Relaxed structures from a DFT study of a free-standing (11-20) film of 10 cation layers cut from wurtzite (P63mc) GaN; with 4 H2O taken up on each face per 29 Å² cell

They can include metastable forms, forms that only their symmetry keeps from distorting, and reference structures, such as a clean host or a free molecule. Many lattices were held, and may come from another functional. Learned potentials proposed many of the starting structures, and made any amorphous part.

A film (20 Ga, 16 H, 20 N and 8 O atoms), relaxed in r2SCAN+rVV10:
64
Lattice="5.1883 0 0 0 5.516 0 0 0 37.8" pbc="T T F"
H 3.704 4.504 6.977
H 2.766 3.227 7.384
N 3.525 3.822 7.706
H 4.965 2.942 8.181
O 0.579 2.445 8.512
H 3.148 4.325 8.508
H 1.073 3.094 9.05
H 0.069 1.187 9.546
O 1.906 4.269 10.19
H 1.32 5.055 10.246
O 5.051 0.637 10.351
H 4.807 4.104 10.98
Ga 0.026 1.77 11.752
N 4.509 3.578 11.811
Ga 2.577 3.692 11.766
O 1.913 1.943 12.029
Ga 2.617 0.906 13.421
N 4.554 0.899 13.363
Ga 0.004 4.579 13.356
N 1.951 4.614 13.363
Ga 0.01 1.824 14.96
N 1.962 1.835 14.994
Ga 2.596 3.671 14.956
N 4.553 3.662 14.95
Ga 0.006 4.584 16.547
N 1.96 4.589 16.55
Ga 2.602 0.911 16.573
N 4.556 0.907 16.555
Ga 0.007 1.827 18.149
Ga 2.601 3.668 18.139
N 4.555 3.665 18.141
N 1.96 1.831 18.159
Ga 2.601 0.91 19.746
N 4.555 0.908 19.743
Ga 0.007 4.585 19.735
N 1.96 4.589 19.726
Ga 0.006 1.826 21.337
N 1.961 1.832 21.336
Ga 2.602 3.67 21.312
N 4.556 3.665 21.328
Ga 2.597 0.914 22.93
N 4.553 0.905 22.934
Ga 0.01 4.583 22.923
N 1.962 4.594 22.891
Ga 0.004 1.821 24.528
N 1.952 1.856 24.524
Ga 2.618 3.665 24.464
N 4.554 3.657 24.518
O 1.913 4.701 25.858
N 4.51 0.82 26.072
Ga 2.578 0.935 26.121
Ga 0.026 4.528 26.13
H 4.807 1.339 26.908
O 5.038 3.394 27.528
O 1.92 1.509 27.704
H 1.316 2.282 27.652
H 5.187 3.964 28.33
H 1.085 0.277 28.872
H 3.196 1.812 29.236
O 0.443 5.241 29.354
H 4.941 0.385 29.654
N 3.795 1.651 30.047
H 4.246 2.532 30.267
H 3.182 1.425 30.823

A film (20 Ga, 16 H, 20 N and 8 O atoms), relaxed in r2SCAN+rVV10:
64
Lattice="5.1883 0 0 0 5.516 0 0 0 37.8" pbc="T T F"
H 0.642 1.185 6.98
H 1.708 0.129 7.621
N 1.232 1.009 7.786
H 2.339 2.312 8.176
O 3.014 2.988 8.478
H 0.611 0.873 8.584
H 3.673 2.448 8.95
H 2.589 4.277 9.495
O 4.525 1.221 10.119
H 3.918 0.45 10.172
O 2.454 4.855 10.293
H 2.22 1.398 10.913
Ga 5.18 1.8 11.701
N 1.924 1.916 11.75
Ga 2.629 3.723 11.693
O 4.515 3.551 11.965
Ga 2.607 0.915 13.293
N 4.555 0.882 13.301
N 1.968 4.596 13.302
Ga 0.032 4.589 13.358
Ga 0.012 1.825 14.896
N 1.969 1.833 14.888
Ga 2.613 3.671 14.896
N 4.565 3.661 14.932
Ga 2.61 0.914 16.485
N 4.565 0.91 16.493
Ga 0.018 4.587 16.51
N 1.971 4.592 16.488
Ga 0.017 1.833 18.086
N 1.971 1.834 18.079
Ga 2.612 3.672 18.079
N 4.564 3.67 18.097
Ga 2.611 0.917 19.674
N 4.565 0.915 19.681
Ga 0.017 4.593 19.683
N 1.97 4.596 19.664
Ga 0.015 1.835 21.275
N 1.97 1.839 21.266
Ga 2.611 3.677 21.25
N 4.564 3.674 21.274
N 1.969 4.603 22.828
Ga 2.605 0.924 22.863
N 4.561 0.916 22.872
Ga 0.018 4.593 22.867
Ga 2.624 3.675 24.402
Ga 0.01 1.834 24.466
N 1.958 1.867 24.456
N 4.561 3.67 24.463
O 1.919 4.713 25.794
N 4.515 0.834 26.011
Ga 2.583 0.947 26.054
Ga 0.033 4.542 26.073
H 4.812 1.36 26.843
O 5.057 3.414 27.478
O 1.91 1.528 27.628
H 1.323 2.313 27.572
H 0.07 3.967 28.281
H 1.076 0.357 28.776
H 3.154 1.616 29.301
O 0.572 5.231 29.314
H 4.963 0.225 29.641
N 3.537 1.131 30.112
H 2.779 0.55 30.459
H 3.731 1.83 30.82

A film (20 Ga, 16 H, 20 N and 8 O atoms), relaxed in r2SCAN+rVV10:
64
Lattice="5.1883 0 0 0 5.516 0 0 0 37.8" pbc="T T F"
H 0.62 1.27 7.018
H 1.691 0.185 7.604
N 1.226 1.064 7.805
H 2.353 2.345 8.195
O 3.036 3.013 8.494
H 0.619 0.908 8.612
H 3.688 2.468 8.971
H 2.599 4.295 9.513
O 4.529 1.235 10.141
H 3.923 0.464 10.193
O 2.456 4.869 10.313
H 2.226 1.407 10.934
Ga 5.187 1.813 11.722
Ga 2.634 3.734 11.711
N 1.93 1.927 11.77
O 4.521 3.563 11.983
Ga 2.612 0.926 13.314
N 4.56 0.893 13.321
N 1.974 4.606 13.321
Ga 0.038 4.601 13.376
Ga 0.017 1.835 14.916
N 1.974 1.843 14.908
Ga 2.618 3.682 14.916
N 4.57 3.672 14.951
Ga 2.615 0.923 16.506
N 4.57 0.92 16.513
Ga 0.022 4.597 16.529
N 1.976 4.601 16.508
Ga 0.021 1.841 18.106
N 1.976 1.842 18.1
Ga 2.616 3.681 18.098
N 4.569 3.678 18.116
Ga 2.615 0.924 19.694
N 4.569 0.923 19.701
Ga 0.021 4.601 19.702
N 1.974 4.603 19.684
Ga 0.019 1.842 21.295
N 1.974 1.846 21.287
Ga 2.615 3.685 21.271
N 4.569 3.681 21.293
N 1.975 4.61 22.849
Ga 2.609 0.931 22.885
N 4.566 0.923 22.892
Ga 0.022 4.6 22.885
Ga 2.631 3.682 24.423
Ga 0.017 1.841 24.487
N 1.965 1.874 24.479
N 4.568 3.676 24.479
O 1.927 4.72 25.815
N 4.525 0.839 26.031
Ga 2.593 0.954 26.078
Ga 0.041 4.548 26.089
H 4.82 1.359 26.867
O 5.053 3.414 27.488
H 1.33 2.303 27.608
O 1.937 1.532 27.66
H 0.009 3.988 28.288
H 1.096 0.3 28.83
H 3.217 1.86 29.189
O 0.446 5.27 29.307
H 4.95 0.422 29.606
N 3.822 1.703 29.996
H 4.286 2.583 30.199
H 3.215 1.496 30.782
